Simulation summary

* MgPd5Zn2 (I4/mmm, No. 139), neutral Zn-on-Mg antisite (Zn_Mg), pure-element reservoirs, 32-atom supercell: HSE06 hybrid DFT (remark: doubtful: it includes the strain energy of another functional's geometry) energy of formation 0.7 eV